Simulation summary

[r2SCAN meta-GGA] Ta2SiAs3 in P-4m2, No. 115: compression modulus = 157 GPa
[r2SCAN+rVV10] Ni2Zn3Ge in Fd-3m, No. 227: compression modulus = 146 GPa
[r2SCAN+rVV10] LaGaSe2 in Pm: compression modulus = 65 GPa
[r2SCAN+rVV10] barium hexafluorostannate in R-3, No. 148: compression modulus = 50 GPa
[r2SCAN meta-GGA] MoGeAs in C2/m: compression modulus = 151 GPa
[r2SCAN meta-GGA] CaIn5O8 in P4332: compression modulus = 145 GPa
[r2SCAN meta-GGA] La2In3Sn3 in P4mm: compression modulus = 51 GPa
[r2SCAN meta-GGA] SrAg4Ga8 in I4/mmm, No. 139: compression modulus = 69 GPa